Computed values

According to DD-PBE0 on HSE06 geometries, oxygen-site carbon neighboring zirconium-site germanium in m-zirconium oxide (charge +1, spin 1/2, on the O site with 4 Zr at a mean 2.21 Å, about C1 symmetry, nucleus: Zr with 7 O at 2.01 to 2.43 Å, 3.39 Å from the atom with the most spin) (remark: this charge is never the stable one) has a ⁹¹Zr quadrupole coupling constant C<sub>Q</sub> of -39.7 MHz and a N↑ − N↓ in the atom's Voronoi cell of 0.007 electrons.
According to HSE06 hybrid DFT, hafnium-site magnesium neighboring hafnium-site tantalum in HZO in Pc (polar orthorhombic phase, Hf and Zr in alternate (001) planes, charge -2, spin 1/2, about C1 symmetry, nucleus: Zr with 7 O at 2.04 to 2.27 Å, 3.41 Å from the atom with the most spin) (remark: not checked against measurements) has a ⁹¹Zr quadrupole coupling constant C<sub>Q</sub> of -19.9 MHz and a η<sub>EFG</sub> of 0.67.
At the HSE06 hybrid DFT level, oxygen-site nitrogen neighboring oxygen-site nitrogen in zirconium orthosilicate in I4<sub>1</sub>/amd (charge -1, spin 1/2, about C1 symmetry, nucleus: Zr with 7 O at 2.12 to 2.35 Å and 1 N at 2.19 Å, 4.77 Å from the atom with the most spin) (remark: this charge is never the stable one) shows a ⁹¹Zr quadrupole coupling constant C<sub>Q</sub> of 19.9 MHz, a η<sub>EFG</sub> of 0.88, a N↑ − N↓ in the atom's Voronoi cell of 0.010 electrons, an atomic s spin population ρ<sub>s</sub> (PAW sphere) of 0.002 electrons, a site-projected net spin of p character (PAW sphere) of 0.001 electrons and a d-projected spin magnetization within the atom's PAW sphere of 0.006 electrons.
According to HSE06 hybrid DFT, Y on Hf's site next to Zr on Hf's site in monoclinic HfO2 in P21/c (charge 0, spin 1/2, about C1 symmetry, nucleus: Zr with 7 O at 1.99 to 2.26 Å, part of the defect, 3.72 Å from the atom with the most spin) (remark: the sign means little, as η is near 1) has a ⁹¹Zr quadrupole coupling constant C<sub>Q</sub> of -28.7 MHz and a η<sub>EFG</sub> of 0.94.
At the PBEsol on HSE06 geometries level, aluminum-site zirconium in wurtzite aluminum nitride in P6<sub>3</sub>mc (charge 0, spin 1/2, about Cs symmetry, nucleus: Zr with 5 N at 2.06 to 2.74 Å, part of the defect and with the most spin) (remark: not checked against measurements) shows a ⁹¹Zr quadrupole coupling constant C<sub>Q</sub> of -23.2 MHz.